DFT results

crystal  space group  system  functional  remark  lowest-lying phonon scattering resonance frequency, phase-shift derived, sharp or broad [THz]
diamond (carbon)  -  Cu interstitial (Cu_i), uncharged, spin magnetic moment 1 μB  PBEsol (partly with r2SCAN force constants) + T-matrix  not checked against measurements; leaves out scattering by the defect's spin or reorientation; rough, as its electronic state depends on the k-points; the force constants are rough  3.1
sphalerite zinc telluride  -  O at the Te position (OTe), neutral charge state, relaxed off-site O configuration  r2SCAN + T-matrix  not checked against measurements  1.9
3C-carborundum  F-43m  H at the C position (HC), net charge +1, off-centre H in the optimised geometry, akin to an interstitial with an adjacent vacancy  HSE06 (partly with r2SCAN force constants) + T-matrix  not checked against measurements; the defect's scattering is probably a little low; a charged defect's resonance can depend on the cell's size; from a small supercell, whose images affect the defect strongly  4.7
diamond cubic elemental silicon  -  substitutional F dopant (FSi), uncharged, 1 unpaired e⁻, fluorine relaxed to a quasi-interstitial position beside the vacated site  r2SCAN + T-matrix  not checked against measurements; leaves out scattering by the defect's spin or reorientation; rough, as its spin state depends on the k-points; rough, as an atom is too loosely held to be harmonic  2.1